Simulation summary

DFT (r2SCAN) predicts that Ga6Pd7Mg4 (space group Im-3m) has an absorption cross section per unit volume of a small sphere in water from 400 to 700 nm of 20 μm²/μm³ and an absorption cross section per unit volume of a small sphere in water from 700 to 1350 nm of 3.8 μm²/μm³.
DFT (r2SCAN) gives Sn4ZnRh3La2 (space group P-4m2) an absorption cross section per unit volume of a small sphere in water from 400 to 700 nm of 22 μm²/μm³ and an absorption cross section per unit volume of a small sphere in water from 700 to 1350 nm of 7.0 μm²/μm³.
DFT (r2SCAN) gives ThSi2-type plutonium disilicide an absorption cross section per unit volume of a small sphere in water from 400 to 700 nm of 14 μm²/μm³ and an absorption cross section per unit volume of a small sphere in water from 700 to 1350 nm of 3.8 μm²/μm³.
DFT (r2SCAN) gives Rh2CuAl8 (space group C2/m) an absorption cross section per unit volume of a small sphere in water from 400 to 700 nm of 11 μm²/μm³ and an absorption cross section per unit volume of a small sphere in water from 700 to 1350 nm of 5.1 μm²/μm³.
DFT (r2SCAN) gives Ti3ZrAs2P2 (space group P3m1) an absorption cross section per unit volume of a small sphere in water from 400 to 700 nm of 14 μm²/μm³ and an absorption cross section per unit volume of a small sphere in water from 700 to 1350 nm of 5.3 μm²/μm³.
DFT (r2SCAN) gives Ni3Ge2 (space group Cmcm) an absorption cross section per unit volume of a small sphere in water from 400 to 700 nm of 16 μm²/μm³ and an absorption cross section per unit volume of a small sphere in water from 700 to 1350 nm of 5.4 μm²/μm³.
DFT (r2SCAN) gives Zn2Cu6Ge (space group P-1) an absorption cross section per unit volume of a small sphere in water from 400 to 700 nm of 18 μm²/μm³ and an absorption cross section per unit volume of a small sphere in water from 700 to 1350 nm of 2.1 μm²/μm³.
DFT (r2SCAN) gives Al12Ag7Ca2 (space group P-6) an absorption cross section per unit volume of a small sphere in water from 400 to 700 nm of 11 μm²/μm³ and an absorption cross section per unit volume of a small sphere in water from 700 to 1350 nm of 3.7 μm²/μm³.
DFT (r2SCAN) predicts that CaRhIrGe2 (space group I-4m2) has an absorption cross section per unit volume of a small sphere in water from 400 to 700 nm of 18 μm²/μm³ and an absorption cross section per unit volume of a small sphere in water from 700 to 1350 nm of 6.7 μm²/μm³.
DFT (r2SCAN) gives RhNiMgSc (space group F-43m) an absorption cross section per unit volume of a small sphere in water from 400 to 700 nm of 23 μm²/μm³ and an absorption cross section per unit volume of a small sphere in water from 700 to 1350 nm of 5.3 μm²/μm³.
DFT (r2SCAN) predicts that Pt5CdGe (space group P4/mmm) has an absorption cross section per unit volume of a small sphere in water from 400 to 700 nm of 14 μm²/μm³ and an absorption cross section per unit volume of a small sphere in water from 700 to 1350 nm of 4.5 μm²/μm³.
DFT (r2SCAN) gives Ag3AuZn4 (space group I4/mmm) an absorption cross section per unit volume of a small sphere in water from 400 to 700 nm of 22 μm²/μm³ and an absorption cross section per unit volume of a small sphere in water from 700 to 1350 nm of 1.0 μm²/μm³.
DFT (r2SCAN) predicts that Ir4La2GeAs3 (space group P-4m2) has an absorption cross section per unit volume of a small sphere in water from 400 to 700 nm of 14 μm²/μm³ and an absorption cross section per unit volume of a small sphere in water from 700 to 1350 nm of 6.5 μm²/μm³.
DFT (r2SCAN) predicts that NiCe (space group Cmcm) has an absorption cross section per unit volume of a small sphere in water from 400 to 700 nm of 13 μm²/μm³ and an absorption cross section per unit volume of a small sphere in water from 700 to 1350 nm of 4.9 μm²/μm³.
DFT (r2SCAN) predicts that Mo2ZrScC3 (space group Cm) has an absorption cross section per unit volume of a small sphere in water from 400 to 700 nm of 14 μm²/μm³ and an absorption cross section per unit volume of a small sphere in water from 700 to 1350 nm of 5.6 μm²/μm³.
DFT (r2SCAN) predicts that Zn2Pt5Hf (space group I4/mmm) has an absorption cross section per unit volume of a small sphere in water from 400 to 700 nm of 7.9 μm²/μm³ and an absorption cross section per unit volume of a small sphere in water from 700 to 1350 nm of 4.9 μm²/μm³.
DFT (r2SCAN) gives CaYPtZn (space group Amm2) an absorption cross section per unit volume of a small sphere in water from 400 to 700 nm of 29 μm²/μm³ and an absorption cross section per unit volume of a small sphere in water from 700 to 1350 nm of 4.8 μm²/μm³.
DFT (r2SCAN) predicts that Ga2Zn5Ag (space group I4/mmm) has an absorption cross section per unit volume of a small sphere in water from 400 to 700 nm of 5.1 μm²/μm³ and an absorption cross section per unit volume of a small sphere in water from 700 to 1350 nm of 1.3 μm²/μm³.
DFT (r2SCAN) gives Au7Ba2Ge (space group P-4m2) an absorption cross section per unit volume of a small sphere in water from 400 to 700 nm of 22 μm²/μm³ and an absorption cross section per unit volume of a small sphere in water from 700 to 1350 nm of 5.5 μm²/μm³.
DFT (r2SCAN) predicts that CuPd3As (space group P21/m) has an absorption cross section per unit volume of a small sphere in water from 400 to 700 nm of 18 μm²/μm³ and an absorption cross section per unit volume of a small sphere in water from 700 to 1350 nm of 4.6 μm²/μm³.
DFT (r2SCAN) predicts that PtNb5Ta2 (space group I4/mmm) has an absorption cross section per unit volume of a small sphere in water from 400 to 700 nm of 13 μm²/μm³ and an absorption cross section per unit volume of a small sphere in water from 700 to 1350 nm of 3.0 μm²/μm³.
DFT (r2SCAN) predicts that IrSrGe2 (space group Cmcm) has an absorption cross section per unit volume of a small sphere in water from 400 to 700 nm of 25 μm²/μm³ and an absorption cross section per unit volume of a small sphere in water from 700 to 1350 nm of 7.1 μm²/μm³.
DFT (r2SCAN) gives Sr3InTi2O9 (space group P-3m1) an absorption cross section per unit volume of a small sphere in water from 400 to 700 nm of 0.35 μm²/μm³ and an absorption cross section per unit volume of a small sphere in water from 700 to 1350 nm of 3.1 μm²/μm³.
DFT (r2SCAN) predicts that Zn3Ni4Mn2 (space group P-3m1) has an absorption cross section per unit volume of a small sphere in water from 400 to 700 nm of 18 μm²/μm³ and an absorption cross section per unit volume of a small sphere in water from 700 to 1350 nm of 6.9 μm²/μm³.